Computed values

V_O defect in the vicinity of the interface between a-Al₂O₃ and the (112̄0) surface of ZnO, 3.8 Å into the ZnO from interface 1, total charge 0, reaction: the O vacancy + H2 → 2 H on its cations | r2SCAN + transition-state theory with a kT/h prefactor (remark: one path at one site in one model; not checked against measurements) | log10 of the backward rate constant in s⁻¹, including ZPE correction, at 125 °C: -5.9 | log10 of the backward rate constant in s⁻¹, including ZPE correction, at 400 °C: 2.0
cassiterite (SnO₂), Y substituting for Sn (YSn), charge +1, spin 1, about C2v symmetry, nucleus: Sn with 6 O at 2.04 to 2.09 Å, 3.66 Å from the atom with the most spin, mean of 4 alike | r2SCAN on HSE06 geometries | integrated spin magnetization in the atom's Voronoi volume: -0.001 electrons
gaseous BH(OH), name: hydrido(hydroxo)boron | binary-encounter-Bethe (BEB) theory on G0W0 levels//ωB97X-D3(BJ) (remark: this method missed its lab check) | peak electron-impact total ionization cross section (TICS): 4.35 Å²
hydroxylated bixbyite In₂O₃(111) surface with a bridging OH density of 3.4 nm⁻², reaction OH* + H2O2 → OOH* + H2O (surface group's replacement), in-plane supercell area 1.78 nm² | transition-state theory on r2SCAN+rVV10 (remark: not checked against measurements; a higher saddle may lie on the way; the barrier may be largely the molecule's release from another site; the products lie above the transition state; the saddle may be that of another motion) | log10 of the rate constant in s⁻¹ from the adsorbed state at 100 °C: 8.0 | log10 of the rate constant in s⁻¹ from the adsorbed state at 200 °C: 9.1 | log10 of the rate constant in s⁻¹ from the adsorbed state at 300 °C: 9.9 | log10 of the rate constant in s⁻¹ from the adsorbed state at 400 °C: 10.4
GaN (P6₃mc), PKA on the Ga sublattice, wurtzite (B4), 4-fold coordinated by N, 192-atom box at 0 K, initial momentum tilted about 3° from [101̄0] and 59° from the bond vector toward a neighbor, with the N atom 3.7 Å ahead lying 0.6 Å off the recoil axis, one simulation with 51.4 eV transferred to the struck atom | r²SCAN (remark: not checked against measurements) | stored energy E_stored of the displacement damage after structural relaxation: 16.42 eV
monoclinic ZrO2 (P21/c), F on O's site next to Y on Zr's site, charge 0, on the O site with 3 Zr at 2.05 to 2.16 Å, atom: O with 2 Zr at 2.00 to 2.11 Å and 1 Y at 2.16 Å, 2.2 Å from the defect | r2SCAN ΔSCF (remark: such values missed their lab check) | O 1s XPS chemical shift vs. the equivalent site in the defect-free crystal: -0.19 eV | O 1s core-level binding energy shift relative to the average over O sites in the perfect crystal: -0.41 eV | initial-state component of the oxygen 1s XPS chemical shift, referenced to the same crystallographic site in the defect-free host: -0.27 eV | core-hole screening component of the oxygen 1s XPS chemical shift vs. the same crystallographic site in the defect-free crystal: 0.08 eV
antipolar Pbca phase of HfO₂ with Si and Ce substituted on 6.25% and 6.25% of the cation sites, respectively, fully relaxed Hf₂₈Si₂Ce₂O₆₄ supercell, one special quasi-random structure | r2SCAN+rVV10 | ECN of O: 3.1 | mean O bond length: 2.085 Å
hydroxylated monoclinic HfO2(001), with 7.6 bridging OH per nm², then modified (OH replaced by F: 5.7 per nm²), recoil ejection of Hf from the surface, Hf kicked along the outward surface normal, bonded by 4 Hf-O and 2 Hf-F bonds, 1.16 Å beneath the topmost atom, 1.06 nm² supercell, T = 0 K | PBEsol on r2SCAN geometries (remark: not checked against measurements) | unrelaxed removal energy of neutral Hf (all atoms fixed): 25.43 eV
initially bare Ge(100), with buckled dimers (p(2×2)), after adsorbing 7.8 I per nm², reaction 1/2 I2(g) → I(surface), 1.28 nm² cell | RPBE//r2SCAN+rVV10 (remark: r2SCAN+rVV10 missed its lab check on metals; a rebuilt layer, which a real surface needn't reach) | mean reaction energy between zero coverage and this coverage: -0.73 eV | coverage-averaged reaction energy, 6.2 nm⁻² → this coverage: 0.21 eV
amorphous indium gallium zinc oxide with an atomic ratio of In:Ga:Zn = 1:4:1, O atom (bonded to 2 Ga and 1 Zn; 3.40 Å from the defect) at an O vacancy (charge 0; the missing O was bonded to 1 Ga and 2 Zn; nearest metals Zn at 1.5 Å, Ga at 1.7 Å, Zn at 1.9 Å, Ga at 3.2 Å and In at 3.6 Å) | HSE06 on r2SCAN geometries (remark: such values missed their lab check; a learned potential made the glass; includes a lasting rearrangement of the glass) | oxygen-17 quadrupolar coupling C_Q: 6.06 MHz
amorphous In-Ga oxide (In:Ga = 3:1), O atom (bonded to 4 In at 2.12 to 2.26 Å), defect-free, quenched sample 8 | LAK on r2SCAN geometries (remark: such values missed their lab check; a learned potential made the glass) | oxygen-17 quadrupolar coupling C_Q: 2.14 MHz
(101) face of alpha-cristobalite SiO₂ carrying 4.9 hydroxyls per square nanometre as single silanols, C atom (in a molecule with no bond to the surface; bonded to 3 H and C) of intact adsorbed (1,3-cyclohexadiene)(methylcyclopentadienyl)iridium, surface coverage 0.61 nm⁻² | HSE06 ΔSCF on r2SCAN+rVV10 geometries (remark: its lab check passed, but had no case like this) | C 1s binding energy (referenced to the vacuum level of the adsorbate-free surface, calibrated to one measured line): 290.33 eV